DFT results

| crystal | space group | system | theory | remark | highest Γ-point phonon frequency [cm-1] |
|---|---|---|---|---|---|
| PtPd2Al | Fmmm | - | EAM (force field) | doubtful; without LO-TO splitting | 307 |
| PdFe15 | Pm-3m | - | MACE-MPA-0 (machine-learned potential) | without LO-TO splitting | 256 |
| Mg4PdHg2 | R-3m | - | hybrid DFT (HSE06) | without LO-TO splitting | 246 |
| Sr2NiCuAs2 | P-6m2 | - | MACE-MPA-0 (machine-learned potential) | without LO-TO splitting | 207 |
| Mg3BN3 | P4/mmm | +1.5% biaxial strain in the (100) plane, other dimensions held | SOGGA11 | without LO-TO splitting | 1722 |
| Ti4InN2S | P-6m2 | - | PET-OMat-S (machine-learned potential) | without LO-TO splitting | 566 |
| VB4 | Immm | - | DFT (PBEsol) | without LO-TO splitting | 887 |
| Nb3CrC3 | R3m | - | MACE-MPA-0 (machine-learned potential) | without LO-TO splitting | 621 |
| Li2PbF6 | P-31m | - | SevenNet-0 (machine-learned potential) | without LO-TO splitting | 446 |
| Hf3NiC | Cmcm | - | PET-OMAD-S (machine-learned potential) | without LO-TO splitting | 569 |
| TaPd | Pm-3m | - | SevenNet-0 (machine-learned potential) | without LO-TO splitting | 92 |
| Cs2GeI4 | I4/mmm | - | DFT (PBEsol) | without LO-TO splitting | 91 |
| Ba4ZrAgO8 | Cmmm | - | SevenNet-0 (machine-learned potential) | without LO-TO splitting | 683 |
| CuSbAs2 | I-42d | - | SevenNet-0 (machine-learned potential) | without LO-TO splitting | 201 |
| ScCuZnAl | F-43m | - | hybrid DFT (HSE06) | without LO-TO splitting | 266 |
| Hf3NiN | Cmcm | - | DFT (PBEsol) | without LO-TO splitting | 521 |